Y₃Pt₁₂Zn (P4/mmm) | r2SCAN meta-GGA | absorptive part of the interband relative permittivity at 0.5 eV: 75 | absorptive part of the interband relative permittivity at 0.75 eV: 48 | absorptive part of the interband relative permittivity at 1 eV: 31 | absorptive part of the interband relative permittivity at 1.25 eV: 26 | absorptive part of the interband relative permittivity at 1.5 eV: 19 | absorptive part of the interband relative permittivity at 2 eV: 22
Ce₃Th₃O₁₁ (Pm) | r2SCAN+U | atomic volume: 15.3 Å^3/atom
NiHfCl₆ (P3̄1c) | r2SCAN+U+rVV10 | largest sphere-integrated spin magnetisation: 1.68 μB
C₁₈H₁₆N₂O₄ (P1̄) | r2SCAN+rVV10 | principal component of the electric field gradient at the nitrogen site: -7.67 ×10²¹ V/m² | η of the EFG at N: 0.18 | magnitude of e²qQ/h at the N site: 3.79 MHz | highest zero-field quadrupole resonance frequency of the N nuclei: 3.01 MHz
YSc₄Rh₅ (P4/mmm) | r2SCAN meta-GGA | plasma energy: 4.35 eV | Fermi velocity v_F (rms): 6.06 ×10⁵ m/s | product of resistivity and mean free path: 17.0 ×10⁻¹⁶ Ω m² | lowest plasma frequency ω_p: 4.19 eV | maximum plasma frequency: 4.65 eV | resistivity × MFP along the best axis: 14.0 ×10⁻¹⁶ Ω m²
Ra3MgNb2O9 (P-3m1) | r2SCAN meta-GGA | Nb 4d PDOS per atom integrated over occupied states: 2.6 | centroid of the occupied Nb 4d PDOS (E_VBM = 0): -3.08 eV | O 2p PDOS per atom integrated over occupied states: 5.1 | centroid of the occupied O 2p PDOS (E_VBM = 0): -1.72 eV
Rb(NH₃)₂Cl (Ibam) | r2SCAN+rVV10 | nearest-neighbour N–H distance: 1.02 Å | nearest-neighbour H–Cl distance: 2.43 Å | nearest-neighbour Rb–N distance: 3.15 Å
RbCdAsO₄ (R3̄) | r2SCAN meta-GGA | nearest-neighbour As–O distance: 1.67 Å | nearest-neighbour Cd–O distance: 2.27 Å | nearest-neighbour Rb–O distance: 2.80 Å
Li₂Cu₂PuS₄ (C2/m) | r2SCAN meta-GGA | m_e*: 5.40 m_e
Sr₂Ca₂Co₃FeO₁₂ (Pm) | r2SCAN+U | atomic volume: 11.1 Å^3/atom
AgCrTiS₄ (P1) | r2SCAN meta-GGA | formation energy from the elements: -1.05 eV atom⁻¹
PdUCl₆ (C2/m) | r2SCAN+rVV10 | magnitude of m_s(Pd) with SOC: 0.66 μB | magnitude of m_s(U) with SOC: 1.10 μB